Simulation summary

We ran r²SCAN on the (110) surface of CrPd4 [I4/m] (12.9 Å film) (remark: not the ground state) and found that its density of electronic states g(E) within roughly 0.2 eV on either side of the Fermi level is 1.058 states/eV per atom, its DOS spin polarization near EF is 68.84 % and its maximum site-projected spin moment is 3.451 Bohr magnetons.